Calculated properties

monoclinic diarsenic triselenide, scheme: MBD, parts: layers; HSE06+MBD (on r2SCAN+D4's structures); MBD-corrected HSE06 exfoliation energy E_exf 13.1 meV/Å²